Computed values

Compound, System, Method, Remark, Result
O vacancy capturing one H in amorphous In-Zn-O (In:Zn = 1:2), -, HISS, "a learned potential made the glass; not checked against measurements; some of its traps are shallow in r2SCAN, and may ionise in a larger cell", "SD of the (+1/-1) CTL over sites 0.28 eV; SD of the (+1/-1) CTL over sites, with any downhill hop taken in both charge states 0.25 eV"
"ZrO2 (polar orthorhombic, No. 29) doped with Gd on 6.25% of cation sites and F on 3.12% of anion sites", "zero stress, single Zr30Gd2O62F2 SQS, homogeneous polarization switching via the tetragonal phase", r²SCAN+rVV10, not checked against measurements, barrier height for polarization switching 37.1 meV per formula unit; energy difference between the reversed and initial states at fixed dopant positions 5.7 meV per formula unit; half of the polarisation reversal 2P_s along the c-axis 49.4 μC cm⁻²
Cu2O(100) with 5.6×10¹⁴ cm⁻² bridging OH (copper native oxide model), "TiCl4 adsorbed, surface cell area 1.43 nm²", transition-state theory on optB88-vdW//r²SCAN+rVV10, not checked against measurements; includes a rearrangement of the surface, k_B T² d ln k_des/dT for molecular desorption at 250 °C 1.00 eV; log10 of the rate constant for non-dissociative desorption in s⁻¹ at 150 °C 4.6; log10 of the rate constant for non-dissociative desorption in s⁻¹ at 250 °C 6.9; log10 of the rate constant for non-dissociative desorption in s⁻¹ at 350 °C 8.5; log10 of the rate constant for non-dissociative desorption in s⁻¹ at 450 °C 9.5
the gas-phase dissociation ZrCl(OH) → Zr(OH) + Cl, -, B2GP-PLYP-D3(BJ)//ωB97X-D3(BJ), not checked against measurements; a ground state's spin is unsure; spin-contaminated, bond dissociation energy D_0 5.24 eV
L12 Al3Lu, -, r²SCAN+SOC, not checked against measurements, spin-summed Fermi surface area 23.0 Å⁻²; average carrier speed at the Fermi level 10.4 ×10⁵ m/s; density of states at the Fermi level 0.281 states/(eV atom)
bare (0001)-oriented ruthenium surface, "O atom (bonded to C, and to Ru of the surface; one of 2 alike) of intact adsorbed CO2, adsorbed at a surface density of 0.99 × 10¹⁴ per cm²", RPBE ΔSCF on r²SCAN+rVV10 geometries, -, "O 1s binding energy (referenced to the Fermi level, calibrated to one measured line) 530.30 eV"
clean (0001) surface of ruthenium in comparison with amorphous SiO2 bearing 4.1 OH per square nanometer, "initial uptake of (2,4-dimethylpentadienyl)(ethylcyclopentadienyl)ruthenium after the inhibitor butylphosphonic acid (100 Pa; a full layer wherever it stays), gas-phase precursor at a pressure of 10 Pa", transition-state theory on rev-vdW-DF2//r²SCAN+rVV10 (no better than guessing on published processes), "this method missed its lab check on sticking probabilities; first steps on ideal surfaces, not a film's selectivity; one patch of a glass that a learned potential made; the limits are for a further step that takes 1 s or no time; the slab has a lower form; this approach missed its lab check on selectivity; uptake on Ru(0001) may be too low; uptake on SiO2 is rough", "lower limit of log10 of the uptake-rate ratio Ru(0001)/SiO2 at 250 °C -54.1; upper limit of the common logarithm of the uptake rate on Ru(0001) divided by that on SiO2, 250 °C -53.0"
SiF2 on Ir(211), -, rev-vdW-DF2, this method missed its lab check on binding energies, Gibbs free energy change on adsorption (harmonic) at 200 °C and 10 Pa -2.06 eV; Gibbs free energy change on adsorption (harmonic) at 300 °C and 10 Pa -1.81 eV; Gibbs free energy change on adsorption (harmonic) at 400 °C and 10 Pa -1.56 eV